DFT results

r2SCAN run on La2GeS5 (P21/c) finished: electrons per atom (filled shells, La 5d) = 1.7, electrons per atom (filled shells, La 4f) = 0.2, band centre from the valence band top (filled shells, La 4f) = -1.28 eV, electrons per atom (filled shells, Ge 4s) = 1.2, band centre from the valence band top (filled shells, Ge 4s) = -9.92 eV, electrons per atom (filled shells, Ge 4p) = 2.2
r2SCAN+rVV10 run on GaOCl (Pmmn) finished: electrons per atom (filled shells, Cl 3p) = 5.3, band centre from the valence band top (filled shells, Cl 3p) = -1.35 eV
r2SCAN run on AcMgCsF6 (Imma) finished: electrons per atom (filled shells, F 2p) = 5.7, band centre from the valence band top (filled shells, F 2p) = -1.19 eV
r2SCAN run on Ga3AgZr3 (C2/m) finished: electrons per atom (filled shells, Ga 4p) = 2.5, band centre from the Fermi level (filled shells, Ga 4p) = -2.49 eV
r2SCAN+U run on TiAmMnCaO6 (Pc) finished: electrons per atom (filled shells, Mn 3d) = 4.9, band centre from the valence band top (filled shells, Mn 3d) = -4.63 eV, electrons per atom (filled shells, Am 6d) = 1.2, band centre from the valence band top (filled shells, Am 6d) = -4.75 eV, electrons per atom (filled shells, Am 5f) = 6.2, band centre from the valence band top (filled shells, Am 5f) = -0.81 eV
r2SCAN run on Cu3Si (Pmmm) finished: electrons per atom (filled shells, Cu 3d) = 9.7, band centre from the Fermi level (filled shells, Cu 3d) = -3.56 eV, electrons per atom (filled shells, Si 3p) = 3.2, band centre from the Fermi level (filled shells, Si 3p) = -4.87 eV
r2SCAN run on Cs2LaGdO4 (P-3m1) finished: electrons per atom (filled shells, Cs 5p) = 5.9, band centre from the valence band top (filled shells, Cs 5p) = -7.93 eV, electrons per atom (filled shells, La 5d) = 1.2, band centre from the valence band top (filled shells, La 5d) = -1.44 eV, electrons per atom (filled shells, La 4f) = 0.2, band centre from the valence band top (filled shells, La 4f) = -0.64 eV
r2SCAN run on Ga2In3Ni4 (C2/m) finished: electrons per atom (filled shells, Ni 3d) = 8.9, band centre from the Fermi level (filled shells, Ni 3d) = -1.87 eV, electrons per atom (filled shells, In 5s) = 1.1, band centre from the Fermi level (filled shells, In 5s) = -5.64 eV, electrons per atom (filled shells, In 5p) = 2.1, band centre from the Fermi level (filled shells, In 5p) = -3.62 eV